DFT results

Calculations on pyrite palladium diselenide(001) (slab thickness = 12.7 Å) with r2SCAN yield a near-Fermi-level density of states (DOS, window half-width ≈ 0.2 eV) of 0.389 states/eV per atom.
Calculations on the (100) surface of NiAl5 [Cmmm] (7.8 Å film) with SevenNet-0 (machine-learned potential) yield a surface energy of 0.4 J m⁻².
Calculations on scandium tantalate [Pc] with HSE06 yield a calculated bandgap of 4.5 eV.
Calculations on Li4TaNb3O12 [R3] with optB88-vdW (remark: doubtful) yield a me* of 1.29 m₀.
With PBE, we obtain for ordered Mg0.5Zn0.5O(11-20) [P-6m2] (slab thickness = 5.3 Å) an average distance from each atom to its closest neighbor of 1.979 Å, a film thickness t from the outermost nuclear positions of 3.632 Å and a minimum nearest-neighbour distance of 1.961 Å.
Calculations on MgSn2O3(010) [P2_1/m] (slab thickness = 4.0 Å) with HSE06@PBE yield a calculated bandgap of 3.4 eV.
With LDA, we obtain for the (100) surface of Cu2NI [I-4m2] (7.1 Å film) a surface energy of 0.5 J m⁻².
Calculations on a neutral Be vacancy in Be [P63/mmc] (36-atom cell) with PBE yield a mean outward NN displacement Δr around the defect of -0.016 Å and a largest host-atom relaxation distance of 0.028 Å.
Calculations on NbMoS4 [Cm] with PBE+D3(BJ) yield a V/N of 18 Å^3/atom.
With LDA, we obtain for RuWO5(010) [Amm2] (slab thickness = 7.8 Å) an electron work function of 5.6 eV.
With MACE-MPA-0 (machine-learned potential), we obtain for TiVGe4(110) [F222] (slab thickness = 6.4 Å) a surface energy of 1.3 J m⁻².
Calculations on neutral antisite Co on the Ni sublattice (site 1 of 2) in CoNiSi4 [Imma] (24-atom supercell) with LDA yield a near-Fermi-level density of states (DOS, window half-width ≈ 0.4 eV) of 0.244 states/eV per atom.